First-principles data

Compound; Space group; System; Functional; Remark; Result
Na4SiGeO6; #8; -; AM05; -; "hole mass (harmonic mean over directions) 3.810 m_e; energy of mixing from Na2SiO3 and Na2GeO3 in the Cmc21 structure 4.183 meV/atom"
ordered InSe0.5S0.5; #164; free-standing 2D crystal, 1 ML; PBEsol+D3; -; hole mass (harmonic mean over directions) 3.743 m_e
PbTiCl6; #146; -; DFT (LDA); -; hole mass (harmonic mean over directions) 1.708 m_e
silver gallium ditelluride; #122; -; DFT-r2SCAN; -; hole mass (harmonic mean over directions) 0.168 m_e
Cd2AlIn3O8; #166; -; DFT-PBE; doubtful; hole mass (harmonic mean over directions) 1.606 m_e
MgNi2O4; #88; -; mBJ; -; "hole mass (harmonic mean over directions) 1.906 m_e; largest spin moment on one atom 1.038 μB"
W2MoS3Se3; #8; -; GLLB-SC; -; hole mass (harmonic mean over directions) 0.783 m_e
SnGeTi2O8; #143; -; DFT-r2SCAN; doubtful; hole mass (harmonic mean over directions) 3.402 m_e